First-principles data

We ran r2SCAN on trigonal TaTlCsCl6 (No. 156) (+3% biaxial strain in the (0001) plane) and found that its lattice constant a is 7.323 Å, its lattice constant c is 5.919 Å, its density is 4.415 g/cm³, its mean distance to the nearest neighbour is 2.640 Å, its shortest distance from Tl to its first shell of neighbours is 3.216 Å and its longest distance from Tl to its first shell of neighbours is 3.683 Å.
We ran r2SCAN on tetragonal OsBa2P2 (No. 139) (at 4 GPa) and found that its lattice constant a is 4.484 Å, its lattice constant c is 14.13 Å, its density is 6.158 g/cm³, its mean distance to the nearest neighbour is 2.575 Å, its shortest distance from Os to its first shell of neighbours is 2.197 Å and its longest distance from Os to its first shell of neighbours is 2.197 Å.
When orthorhombic Co3Ag3Mo2 (No. 38) is calculated with PBEsol, the lattice constant a is 4.313 Å, the lattice constant b is 5.344 Å, the lattice constant c is 9.715 Å, the density is 10.27 g/cm³, the mean distance to the nearest neighbour is 2.471 Å and the shortest distance from Mo to its first shell of neighbours is 2.293 Å.
When tetragonal potassium hexabromoplatinate (No. 128) (+2.25% biaxial strain in the (001) plane) is calculated with PBEsol, the lattice constant a is 7.208 Å, the lattice constant c is 10.48 Å, the density is 4.592 g/cm³, the mean distance to the nearest neighbour is 2.682 Å, the shortest distance from Br to its first shell of neighbours is 2.472 Å and the longest distance from Br to its first shell of neighbours is 2.475 Å. When unstrained K2PtBr6 (Fm-3m) is measured, the density is 4.54 g/cm³.